DFT results

Within r2SCAN+rVV10, CsCd4As3 (P4/mmm) is found to have a compression modulus of 33 GPa.

Within r²SCAN, In2K3Te4 (P-1) is found to have a compression modulus of 9 GPa.